Simulation summary

| formula | space group | system | theory | remark | calculated band gap [eV] | expt. |
|---|---|---|---|---|---|---|
| rock salt strontium monoxide | - | uniaxial strain ∥ [111]: -2.4% | HSE06 hybrid DFT | - | 4.74 | unstrained SrO (Fm-3m): band gap 5.8 eV |
| F1 Lu1 O3 Se1 | P2_1/m | - | DFT (PBEsol) | - | 3.73 | - |
| Cl1 Na1 O2 | Cmcm | - | AK13 | - | 3.25 | - |
| Ir10 Mn1 Re1 | C2/m | - | DFT (PBEsol) | doubtful: it relaxed to a cell whose proportions differ from the given one's by over 8% | 0.00 | - |
| Mg2Hg2SSe3 | P3m1 | -3% biaxial strain in the (10-10) plane, other dimensions held | LMBJ | - | 1.12 | - |
| As1 F1 O1 | R-3m | - | r2SCAN meta-GGA | doubtful: two programs disagree under PBEsol | 3.59 | - |
| HfZrTiTe3S3 | P1 | - | DFT-LDA | - | 0.00 | - |
| In1 N2 Y1 | I4_1/amd | - | r²SCAN+rVV10 | - | 1.61 | - |
| Ga1 In2 Ir2 Pd1 | I4mm | - | r2SCAN meta-GGA | - | 0.00 | - |
| Al1 Mo2 Ru3 | Cmmm | - | HSE06 hybrid DFT | - | 0.00 | - |
| Mo2 Nb1 Si6 | C222 | -2% (001) biaxial strain | HSE06 hybrid DFT | - | 0.00 | - |
| dizirconium silicide (Zr2Si) | I4/mcm | under biaxial strain of +1.6% in the (001) plane, other dimensions fixed | HSE06 hybrid DFT | - | 0.00 | unstrained Zr2Si (tetragonal, I4/mcm): band gap 0 eV (metallic, no gap) |
| Al1 Cl6 Cs2 Li1 | Fm-3m | +1.5% (111) biaxial strain | DD-r²SCANH | - | 7.29 | - |
| ZrTiSe4 | P2/m | -1% uniaxial strain along [010] | mBEEF | doubtful: the gap is so narrow that the bands may be crossed or inverted | 0.11 | - |
| ferroelectric orthorhombic hafnium(IV) oxide | - | uniaxial strain ∥ [001]: -4.5% | vdW-DF3-opt2 | - | 4.36 | unstrained HfO2 (phase not stated): band gap 6.0 eV |
| Ba3BeN2Se | P4/mmm | - | r2SCAN meta-GGA | - | 0.38 | - |
| Li2InAlTe4 | I-4 | - | HSE06 hybrid DFT | - | 2.61 | - |
| As1 S3 Sc4 | I4/mmm | - | DFT-LDA | - | 0.00 | - |
| Cs2 O5 P2 S1 | Imm2 | +1% (001) biaxial strain | HISS | - | 6.27 | - |
| Br6 In1 K2 Tl3 | C2 | - | rev-vdW-DF2 | - | 2.51 | - |
| K1 Na1 O1 | R3m | - | PBEsol+D3(BJ) | - | 1.54 | - |
| silver hexafluorotantalate (AgTaF6) | P4_2/mcm | - | HSE06 hybrid DFT | - | 5.44 | - |
| 2H-TaS2 | P63/mmc | +3% biaxial strain in the (0001) plane, other dimensions held | HSE06+D3(BJ) | - | 0.00 | - |
| ordered Mg0.6Zn0.4S0.6Se0.4 | R3m | - | DD-r²SCANH | - | 3.92 | - |
| C3A (Ca3Al2O6) | I4/mmm | 6 GPa | MN12-SX | - | 4.30 | - |
| N4 Ta1 V1 Zr2 | P3m1 | - | MS-B86bl | - | 0.00 | - |
| ordered Ge0.4Si0.6 | Cm | - | vdW-DF-cx | - | 0.51 | - |
| orthorhombic GeS | Pnma | - | QSGW | - | 1.72 | band gap 1.65 eV |
| Au1 Cl1 Rb2 | R-3m | - | GAM | - | 2.20 | - |
| barium monosulfide (BaS) | R3m | with the lattice vectors of SrS | sX-LDA | - | 2.46 | unstrained BaS (NaCl type, Fm-3m): band gap 3.81 eV (single crystal, 2 K, indirect, X conduction band to Γ valence band) |
| Mg1 Se2 | Pnnm | with the lattice vectors of MgTe2 | HISS+SOC | - | 1.89 | - |
| Be1 Te4 Zn3 | P-4m2 | - | DD-RSH-CAM+SOC | - | 2.65 | - |